r2SCAN run on Ga2La (Imma, no. 74) finished: unit-cell edge length a = 4.348 Å, unit cell dimension b = 7.274 Å, unit-cell parameter c = 8.696 Å, density = 6.723 g cm⁻³, average distance from each atom to its closest neighbor = 2.816 Å, minimum interatomic distance = 2.598 Å
HSE03 run on In4AlP3As2 (R3m), (11-20) surface, 4.2 Å film finished: calculated minimum direct band gap = 2.454 eV
RPBE run on (11-20)-oriented CdPbSTe surface (R3m, no. 160), film 4.3 angstroms in thickness (remark: doubtful: it includes the strain energy of another functional's geometry) finished: E_surf = -0.01 J m-2
PBE run on (10-10)-oriented MoNiP2 surface (P63/mmc, no. 194), film 11.6 angstroms in thickness finished: E_surf = 1.61 J m-2
vdW-DF-C09 run on (1 0 0)-oriented Ni2CoSi6 surface (Immm, no. 71), film 5.7 angstroms in thickness finished: E_vac − EF = 4.85 eV
PBE+D3(BJ) run on (0 1 0)-oriented PbCl2-type BaCl2 surface, film 9.3 angstroms in thickness finished: calculated minimum direct band gap = 5.086 eV
PBE run on CdSnP2 (R3m), In substituting for Sn, 1 in 7 finished: mean density of states in a window of roughly ±0.4 eV centred on EF = 0.167 states/eV per atom
PBE run on (11-20)-oriented hexagonal close-packed Ag surface, film 8.6 angstroms in thickness (remark: doubtful: it includes the strain energy of another functional's geometry) finished: E_surf = 0.89 J m-2 [experiment: Ag (Fm-3m): mean surface energy = 1.14 J/m² (crystal-vapor)]